First-principles data

With RPBE, we obtain for Rh diffusion in bulk hcp Ru (remark: the same calculation in r2SCAN missed its lab check) an energy difference between substitutional Rh and the most stable state of Rh there of 0.00 eV and an E(Rh_Ru + V_Ru pair) − E(most stable Rh state there) of 2.59 eV.